Task: estimate the result of a mean-field microkinetic model on r²SCAN+rVV10//rev-vdW-DF2 (worse than guessing on published processes) for thermal ALD of iridium films on the Ir(100) substrate by sequential exposures to [Ir(acac)3] and Si2H6 (doses: 10 Pa for 2 s then 100 Pa for 10 s, with 5 s purges, acac: acetylacetonate) (remark: this model missed its lab check; the model has no sink for the precursor's carbon, so any that stays limits growth; saturation is unsure, as dense layers rebuild the surface; no growth of Ir, with solid SiO2 favoured; that may be false, as this functional puts deposition too far uphill).
Answer: net Ir growth per cycle at 100 °C 0.00 atoms/nm²